Calculated properties

FeMnMo₂V₄ (Pmm2) / HISS / density of states within about 0.4 eV of the Fermi energy: 0.334 states/eV per atom
Pt₂NiCoRu₂V₂ (Pmmm), 2 + 2 superlattice / DFT-PBEsol / density of states within about 0.4 eV of the Fermi energy: 0.897 states/eV per atom
PtPdZrSiGe (C222), 2 + 2 superlattice / DFT (r2SCAN) / density of states within about 0.4 eV of the Fermi energy: 0.502 states/eV per atom
CrWNi6 (P4/mmm), 1 + 1 superlattice / vdW-DF-cx / density of states within about 0.4 eV of the Fermi energy: 1.511 states/eV per atom
BiEr₂Se (R-3m) / hybrid DFT (HSE06) / density of states within about 0.4 eV of the Fermi energy: 0.388 states/eV per atom / spin polarization ratio near the Fermi energy: -11.39 % / maximum site-projected spin moment: 3.020 Bohr magnetons
InAlAg₂La (I4mm), 1 + 1 superlattice / WC / density of states within about 0.4 eV of the Fermi energy: 0.634 states/eV per atom
AuCu₂Pt₂Ba (Cccm) / SOGGA11 / density of states within about 0.4 eV of the Fermi energy: 0.426 states/eV per atom
PdTa₂ (P4/nmm) / DFT (r2SCAN) / density of states within about 0.4 eV of the Fermi energy: 0.763 states/eV per atom
AuAgPt₆ (P4/mmm), 2 + 2 superlattice / DFT (r2SCAN) / density of states within about 0.4 eV of the Fermi energy: 0.895 states/eV per atom
PtIn2 (Fm-3m) / hybrid DFT (HSE06) / density of states within about 0.4 eV of the Fermi energy: 0.325 states/eV per atom
WNbSe2S2 (P-6m2), 2 + 2 superlattice / rev-vdW-DF2 / density of states within about 0.4 eV of the Fermi energy: 0.485 states/eV per atom
LaMn2 (Fd-3m) / DFT (LDA) (remark: not the ground state) / density of states within about 0.4 eV of the Fermi energy: 1.414 states/eV per atom / spin polarization ratio near the Fermi energy: 9.00 % / maximum site-projected spin moment: 1.506 Bohr magnetons / magnetocrystalline anisotropy energy (positive for an easy axis): 0.000 meV per atom / MCA energy density (+ easy axis, − easy plane): 0.000 MJ/m³ / orbital magnetic moment of the most magnetic element: -0.008 Bohr magnetons
YMg₂Ge₂ (I4/mmm) / WC / density of states within about 0.4 eV of the Fermi energy: 0.411 states/eV per atom
TaSi₂ (Pnma) / DFT-PBEsol / density of states within about 0.4 eV of the Fermi energy: 0.436 states/eV per atom
Zr6GeBi2 (P-6) / TPSS / density of states within about 0.4 eV of the Fermi energy: 0.707 states/eV per atom
ordered IrSn₀.₅Ge₀.₅ (Pbcm), 2 + 2 superlattice / SOGGA / density of states within about 0.4 eV of the Fermi energy: 0.370 states/eV per atom
CoFeTa₂Zr₂ (P422), 2 + 2 superlattice / DFT-PBEsol / density of states within about 0.4 eV of the Fermi energy: 1.181 states/eV per atom
ordered VCuAl₀.₅In₀.₅ (P4/nmm), 2 + 2 superlattice / DFT-PBEsol / density of states within about 0.4 eV of the Fermi energy: 0.576 states/eV per atom
PdCuCo₁₀ (P-6m2), 2 + 2 superlattice / DFT-PBEsol / density of states within about 0.4 eV of the Fermi energy: 0.975 states/eV per atom / spin polarization ratio near the Fermi energy: -48.23 % / maximum site-projected spin moment: 1.680 Bohr magnetons
ZnMgSi (P4₂/mmc), 1 + 1 superlattice / DFT-PBEsol / density of states within about 0.4 eV of the Fermi energy: 0.195 states/eV per atom / G_VRH: 34.25 GPa / E_Hill: 87.44 GPa / isotropic Poisson ratio (VRH): 0.276 / speed of sound (longitudinal, polycrystalline): 5.639 km/s / polycrystalline shear wave velocity: 3.135 km/s
GaFe₂Ge (Fm-3m) / DFT (LDA) / density of states within about 0.4 eV of the Fermi energy: 1.015 states/eV per atom / maximum site-projected spin moment: 0.018 Bohr magnetons
α-Ta2C (P-3m1) / DFT-PBEsol / density of states within about 0.4 eV of the Fermi energy: 0.288 states/eV per atom / G_VRH: 149.2 GPa / E_Hill: 378.6 GPa / stiffness matrix element C11: 495.9 GPa / stiffness matrix element C12: 169.4 GPa / stiffness matrix element C13: 151.4 GPa
Ta4VWMn2 (P4/mmm), 1 + 1 superlattice / optB88-vdW / density of states within about 0.4 eV of the Fermi energy: 0.728 states/eV per atom
AlZrHf (Amm2), 1 + 1 superlattice / hybrid DFT (HSE06) / density of states within about 0.4 eV of the Fermi energy: 0.603 states/eV per atom
MoPt (Pmma) / WC / density of states within about 0.4 eV of the Fermi energy: 0.695 states/eV per atom
RhCoLa₂Sr₂ (Amm2), 1 + 1 superlattice / hybrid DFT (HSE06) / density of states within about 0.4 eV of the Fermi energy: 0.688 states/eV per atom
AlB2-type YB₂ (P6/mmm) / PBEsol+SOC / density of states within about 0.4 eV of the Fermi energy: 0.345 states/eV per atom
Au₃Pd₃Mo₂ (Pmmn), 2 + 2 superlattice / DFT-PBEsol / density of states within about 0.4 eV of the Fermi energy: 1.046 states/eV per atom / spin polarization ratio near the Fermi energy: 5.82 % / maximum site-projected spin moment: 0.595 Bohr magnetons
AlSn₂Ni₂ (P-3m1) / r2SCAN-L / density of states within about 0.4 eV of the Fermi energy: 0.467 states/eV per atom
ordered FeCo₂Al₀.₅Ga₀.₅ (P4/mmm), 1 + 1 superlattice / SCAN / density of states within about 0.4 eV of the Fermi energy: 0.399 states/eV per atom / spin polarization ratio near the Fermi energy: 0.87 % / maximum site-projected spin moment: 2.906 Bohr magnetons
GaInPd₂ScLa (P2/c), 2 + 2 superlattice / DFT (r2SCAN) / density of states within about 0.4 eV of the Fermi energy: 0.640 states/eV per atom
Pt₄Ti (R-3m) / mBEEF / density of states within about 0.4 eV of the Fermi energy: 1.014 states/eV per atom